First-principles data

With SCAN, we obtain for the (110) face of chalcopyrite silver gallium sulfide in I4̄2d, tetragonal (6.1 Å slab) an ionization potential of 6.19 eV.
Calculations on the (10-10) surface of cinnabar CdTe in P3121 (9.1 Å film) with DFT-PBEsol yield an ionization potential of 5.01 eV. Experimentally, CdTe (F-43m) has an ionisation energy of 5.7 eV.
With DFT-HSE06, we obtain for the (10-10) surface of KSnAs in P63mc (3.6 Å film) an ionization potential of 4.58 eV.
With HSE03, we obtain for the (112̄0) face of In₃PAsSb in P3m1, trigonal (8.7 Å slab) an ionization potential of 5.14 eV.
With HSEsol, we obtain for S_P in a sheet of Zn₂PI (substitution level 1/9) (remark: doubtful) an ionization potential of 4.28 eV.
With DFT (LDA), we obtain for the (112̄0) face of ordered In₀.₅Al₀.₅P₀.₅As₀.₅ in R3m, rhombohedral (6.1 Å slab) an ionization potential of 5.45 eV.
Calculations on a sheet of Sn3S4Se2 in Cm (1 layer) with vdW-DF-cx (remark: doubtful) yield an ionization potential of 6.33 eV.
Calculations on the (101̄0) face of sodium barium phosphide (NaBaP) in P6̄2m, hexagonal (13.6 Å slab) with r²SCAN+D3(BJ)-ATM yield an ionization potential of 2.39 eV.